Simulation summary

CuScSeS [#12] by r²SCAN => r2SCAN gap without the coupling 1.01 eV
Hf₅GaSn₃ [#193] by r²SCAN => electrons per atom (filled shells, Hf 5d) 3.2, band centre from the Fermi level (filled shells, Hf 5d) -1.95 eV, electrons per atom (filled shells, Ga 4s) 1.1, band centre from the Fermi level (filled shells, Ga 4s) -6.80 eV, electrons per atom (filled shells, Ga 4p) 2.3, band centre from the Fermi level (filled shells, Ga 4p) -2.96 eV
SrMoF₇ [#4] by r2SCAN+U => elastic constant (C46) -4.4 GPa
LiCoF₄ [#14] by r2SCAN+U => bulk over shear modulus 1.98, longitudinal sound speed 5.60 km/s, transverse sound speed 3.08 km/s, mean sound speed 3.43 km/s, Debye temperature 464 K, minimum lattice thermal conductivity 1.4 W/(m K)